{"compound": "rutile GeO2:Ta (P42/mnm) with Ta_Ge on 6.25% of Ge sites, 2.2×10²¹ cm⁻³", "system": "periodic array of neutral dopants, at the undoped r2SCAN lattice, no spin-orbit coupling", "method": "TASK on r2SCAN geometries", "remark": "not checked against measurements", "energy shift of the top of the valence band on doping, with the cores of the host atoms lined up [eV]": -0.043, "band-unfolding weight of the VBM state [%]": 99, "atom-projected weight of Ta at the valence band edge EV [%]": 0.1, "VBM spin splitting (minority − majority) [eV]": -0.007, "CBM shift upon doping, with host-core alignment [eV]": 0.272, "conduction-band-edge spectral weight after doping [%]": 90}